Q: What does LDA give for C₃I₃N₃ (No. 167) (external pressure of 4.5 GPa)?
A: The CBM effective mass is 0.58 mₑ.